Task: estimate the DFT (PBE) result for a (110)-cut slab of iron rhodium (~8 Å thick).
Answer: density of states within about 0.2 eV of the Fermi level 0.835 states/eV per atom, spin polarisation near the Fermi level -53.62 % and largest spin moment on one atom 3.137 μB

Task: estimate the PBE+D3(BJ) result for a two-dimensional (2D) nanosheet of GeSSe [P2/m] (3L) (remark: doubtful).
Answer: density of states within about 0.2 eV of the Fermi level 0.126 states/eV per atom